Calculated properties

SrAg2GaGe [I4mm, #107] / r2SCAN-L (remark: doubtful: it includes the strain energy of another functional's geometry) / ΔEf: -0.32 eV/atom
RbCaCO3F [P-6m2, #187] / HSE06 hybrid DFT / ΔEf: -2.50 eV/atom